formula, symmetry, case, theory, remark, result
"O vacancy near the SiO2/Si0.5Ge0.5(001) interface, with Si0.5Ge0.5 strained to Si", -, "2.0 Å into the amorphous SiO2 from interface 1, total charge 0, reaction: Si-Si + HF → Si-F + H-Si", r2SCAN, "one path at one site in one model; an end point may not be fully relaxed; more than one step, with one saddle converged; not checked against measurements", apparent reaction barrier measured from the isolated neutral site and gaseous HF 0.85 eV
(101)-oriented alpha-cristobalite SiO2 with a silanol number of 4.9 OH/nm2 (all single silanols), -, "reaction O-ZrCl(OH)2* + H2O → O-Zr(OH)3* + HCl (co-reactant's ligand exchange; following O-H* + ZrCl4 → O-ZrCl3* + HCl and then O-ZrCl3* + H2O → O-ZrCl2(OH)* + HCl and then O-ZrCl2(OH)* + H2O → O-ZrCl(OH)2* + HCl; the grafted Zr is bonded to one O and one OH of the surface), 1.63 nm² cell", transition-state theory on r2SCAN+rVV10, this method missed its lab check on barriers; the products lie above the transition state; the saddle may be that of another motion, "base-10 log of the elementary-step rate constant, in s⁻¹, from the adsorbed initial state at 300 °C 6.1; base-10 log of the elementary-step rate constant, in s⁻¹, from the adsorbed initial state at 400 °C 7.1"
zinc(II) oxide, -, "copper substituting for zinc paired with sulfur substituting for oxygen, charge +1, spin 1, about Cs symmetry, nucleus: Zn with 4 O at 1.94 to 2.03 Å, 3.03 Å from the atom with the most spin", r2SCAN on HSE06 geometries, another electronic state than HSE06's; the isotropic part lacks core polarization, ⁶⁷Zn isotropic hyperfine interaction A_iso -3.79 MHz; ⁶⁷Zn dipolar hyperfine coupling T (A∥ = a_iso + 2T) 0.51 MHz
beta-silicon nitride, No. 176, "carbon substituting for silicon paired with hafnium substituting for silicon, charge +1, spin 1/2, about C1 symmetry", HSE06, -, total spin population on the C atoms 0.00 electrons; total spin population on the Hf atoms -0.01 electrons; total spin population on the N atoms 0.98 electrons; total spin population on the Si atoms 0.02 electrons
layered perovskite Sr4Ti3O10 (Ruddlesden-Popper type) with Hf occupying 2 of the Ti sites in every 2 formula units, -, "lowest arrangement found, stress-free, space group P21/c, the ideal Ruddlesden-Popper cell's axes a ≤ b", PBEsol on r2SCAN+rVV10 geometries, not checked against measurements; the Ruddlesden-Popper cell can't hold tilts that may lower it; its symmetry isn't settled, a-axis Born effective charge averaged over the Sr atoms 2.43 e; mean Born charge of strontium in the b direction 2.43 e; ⟨Z*_cc⟩ of Sr 2.69 e; a-axis Born effective charge averaged over the Ti atoms 6.96 e; mean Born charge of titanium in the b direction 6.96 e; ⟨Z*_cc⟩ of Ti 5.73 e
the aqueous cleavage of the In-N bond of In(OH)2(H2O)-NH2 (a cluster model of InN) by HBr, -, "3 further explicit waters, etchant at 1 mol/L, its parts already together, a path on which the metal first binds the new group", B3LYP-D4/C-PCM, "this method missed its lab check; the metal has fewer neighbors than in many solids, so may react far more easily than its film; the metal may hold too few waters; ωB97M-V's barriers on metals are below measured ones", ΔG(lower → upper point) at T = 25 °C using the barrier-determining pair from ωB97M-V 47.1 kJ mol⁻¹
bare anatase TiO2(001), -, "etch step *Ti + *OH + HCl(g) → *Ti-Cl + H2O(g) (HCl turning OH into H2O; once the site has reacted with 1 HCl), 1.28 nm² cell", HSE06-D3(BJ)//r2SCAN+rVV10, "not checked against measurements; other bonds change too; the surface is metastable, as it has a lower form", "reaction energy from the separated reactants to the adsorbed products, before desorption -2.31 eV"
Cu3Al, No. 59, "single additional Al atom, having taken the site of one Cu, which it pushed off, with the a axis shorter than b", RPBE + dilute-defect thermodynamics, not checked against measurements; a host atom left its site as it relaxed; may not be converged with the cell's size; may depend on the cell's size, effective defect formation energy in the stoichiometric compound at low temperature 3.19 eV
aluminum nitride, -, "yttrium substituting for aluminum paired with the nitrogen vacancy, charge 0, spin 1/2, about Cs symmetry, nucleus: N with 3 Al at 1.86 to 1.87 Å and 1 Y at 2.26 Å, 2.26 Å from the atom with the most spin", r2SCAN on HSE06 geometries, in a test radical the isotropic part was over 25% off the all-electron value, ¹⁴N isotropic hyperfine coupling constant 0.97 MHz; ¹⁴N anisotropic hyperfine constant b (A∥ = a + 2b) 0.90 MHz
O interstitial near the amorphous HfO2/amorphous InGaZnO4 interface, -, "1.1 Å into the amorphous HfO2 from interface 2, bonded to 1 Hf + 1 O + 1 Zn at charge +2, bonded to 3 Hf at charge -2", HSE06, one site in one model; its depth differs with its charge, "net spin polarization N↑ − N↓ in charge state +2 0.00 μ_B; closest-neighbor bond length of the O atom, to another O, charge state +2 1.436 Å; net atomic charge on the O atom from IAO population analysis, charge state +2 -0.55 e"
A-type lanthanum(III) oxide, -, "germanium substituting for lanthanum paired with yttrium substituting for lanthanum, charge 0, spin 1/2, about Cs symmetry, nucleus: O with 1 Ge at 1.93 Å and 3 La at 2.51 to 2.53 Å, 1.93 Å from the atom with the most spin, mean of 2 alike", DD-PBE0 on HSE06 geometries, this charge is never the stable one, isotropic ¹⁷O hyperfine constant A_iso -101 MHz; anisotropic part b of the ¹⁷O hyperfine interaction (A∥ = a_iso + 2b) -19.9 MHz; quadrupolar coupling constant χ of oxygen-17 -4.58 MHz; net unpaired spin inside the atomic Voronoi polyhedron 0.137 electrons
"*Si2H6 + *Br → *SiH3SiH2 + *HBr on tetragonal MoSi2(112), Si-terminated, with 6.5 Br/nm² preadsorbed", -, 1.24 nm² cell, RPBE//rev-vdW-DF2, "the surface itself rearranges; the layer rearranges into a higher form than its reference, and a lower one may exist; the layer has a lower arrangement that the search missed; the barrier may be too high, as the path starts above the reactants' lowest state", reverse E_a relative to isolated adsorbed products 1.80 eV
gallium(III) phosphide, -, "hafnium substituting for gallium, charge 0, spin 1/2, about D2 symmetry, nucleus: Ga with 4 P at 2.35 to 2.36 Å, 3.9 Å from the atom with the most spin, mean of 4 alike, the higher in isotropic coupling's size of 2 such", PBEsol on HSE06 geometries, -, net unpaired spin inside the atomic Voronoi polyhedron 0.011 electrons
wurtzite Zn0.67Mg0.33O(0001) film sandwiched between two Ta(110) electrodes under short-circuit boundary conditions, -, "8 cation planes thick, ordered alloy with zigzag chains of the rarer cation, bcc Ta strained to fit the film, single domain, planes counted from the interface that the polarization points away from", r2SCAN+rVV10, not checked against measurements; an interface reacted, layer-averaged cation Bader charge (cation layer 7) 1.24 e; layer-averaged cation Bader charge (cation layer 8) 0.77 e
scandium at the Σ11 (332)[1-10] symmetric tilt boundary of body-centered cubic Mo, -, one solute atom per 0.93 nm², PBEsol, only its sign in r2SCAN was checked against measurements, "Δ(2γ_int) per solute atom in the Rice-Wang model, solute at its most stable site on either fracture surface (negative = embrittling) -1.09 eV"
initially unpassivated GaAs(110) with fluorine adsorbed to an areal density of 17.7 atoms/nm², -, 1.35 nm² cell, HSE06//r2SCAN+rVV10, "a rebuilt layer, which a real surface needn't reach; r2SCAN+rVV10 missed its lab check on level shifts", valence band maximum of the slab's upper half relative to vacuum -6.85 eV; LUMO level of the upper half of the slab relative to vacuum -4.88 eV